{"formula": "HexSH adsorbed on bare TiN(100)", "case": "adsorbed without dissociation, 0.86/nm²", "xc": "r2SCAN+rVV10", "length of the shortest adsorbate-to-surface S-Ti bond [angstrom]": 2.69}
{"formula": "EtSH adsorbed on bare C54-TiSi2(001)", "case": "coverage 0.64 per nm², intact", "xc": "rev-vdW-DF2", "remark": "the thin slab distorts; the surface is metastable, as it has a lower form", "length of the shortest adsorbate-to-surface S-Ti bond [angstrom]": 2.56}